According to PBE0-D3(BJ)//ωB97X-D3(BJ), the gas-phase dissociative electron attachment e⁻ + PEt3 → PEt2 + C2H5⁻ (remark: not checked against measurements) has a thermochemical threshold energy at 0 K of 3.27 eV.
At the r2SCAN-D4//ωB97X-D3(BJ) level, the gas-phase dissociative electron attachment e⁻ + Mo(NtBu)2Br → Mo(NtBu)2 + Br⁻ (remark: not checked against measurements; a ground state's spin is unsure) shows a thermochemical threshold energy at 0 K of 0.91 eV.
At the PBE0-D3(BJ)//ωB97X-D3(BJ) level, the gas-phase dissociative ionization e⁻ + SiEt2 → SiEt⁺ + C2H5 + 2 e⁻ (remark: not checked against measurements) shows a thermochemical threshold energy at 0 K of 9.66 eV.
At the ωB97M-V//ωB97X-D3(BJ) level, the gas-phase dissociative electron attachment e⁻ + Al(EtCp)Me → AlMe + EtCp⁻ (remark: not checked against measurements) shows a thermochemical threshold energy at 0 K of 0.19 eV.
At the PBE0-D3(BJ)//ωB97X-D3(BJ) level, the gas-phase dissociative ionization e⁻ + GeF2I2 → GeF2I + I⁺ + 2 e⁻ (remark: not checked against measurements) shows a thermochemical threshold energy at 0 K of 12.89 eV.
At the r2SCAN-D4//ωB97X-D3(BJ) level, F⁺ fragment ion production via e⁻ + CF3SO3H → CF2SO2OH + F⁺ + 2e⁻ in the gas phase (parent molecule: trifluoromethanesulfonic acid) (remark: not checked against measurements) shows a thermochemical threshold energy at 0 K of 22.62 eV.
According to PBE0-D3(BJ)//ωB97X-D3(BJ), dissociative electron attachment to gas-phase RuH2(CO)3 yielding H⁻ and RuH(CO)3 (remark: not checked against measurements) has a thermochemical threshold energy at 0 K of 2.21 eV.
According to B2GP-PLYP-D3(BJ)//ωB97X-D3(BJ), the gas-phase dissociative electron attachment e⁻ + Sb(CF3)Cl2 → SbCl2⁻ + CF3 (remark: not checked against measurements; a ground state's spin is unsure) has a thermochemical threshold energy at 0 K of 0.38 eV.
At the ωB97M-V//ωB97X-D3(BJ) level, the gas-phase dissociative electron attachment e⁻ + MgCl(NMe2) → Mg(NMe2)⁻ + Cl (remark: not checked against measurements) shows a thermochemical threshold energy at 0 K of 3.68 eV.
At the PBE0-D3(BJ)//ωB97X-D3(BJ) level, F⁺ fragment ion production via e⁻ + CHFCl2 → CHCl2 + F⁺ + 2e⁻ in the gas phase shows a thermochemical threshold energy at 0 K of 21.91 eV.
At the r2SCAN-D4//ωB97X-D3(BJ) level, the gas-phase dissociative ionization e⁻ + MoOCl → MoCl⁺ + O + 2 e⁻ (remark: not checked against measurements) shows a thermochemical threshold energy at 0 K of 14.60 eV.
At the PBE0-D3(BJ)//ωB97X-D3(BJ) level, the gas-phase ion-pair formation e⁻ + InMe3(NH3) → InMe3⁻ + NH3⁺ + e⁻ (remark: not checked against measurements) shows a thermochemical threshold energy at 0 K of 10.39 eV.